compound, space group, theory, remark, mixing enthalpy with respect to P-6m2 LaSF and P-6m2 LaSeF [meV atom⁻¹]
La4SeS3F4, Fmm2, r2SCAN+D3(BJ), doubtful: it includes the strain energy of another functional's geometry, 4.816